Simulation summary

We ran HSE on K₂LiScBr₆ (space group P4/mcc) (remark: doubtful: it includes the strain energy of another functional's geometry) and found that its energy relative to the I4/m order is 38.54 meV/atom. When Sr₂ScNbO₆ (space group P4/mcc) is calculated with r²SCAN, the energy relative to the I4/m order is 22.53 meV/atom.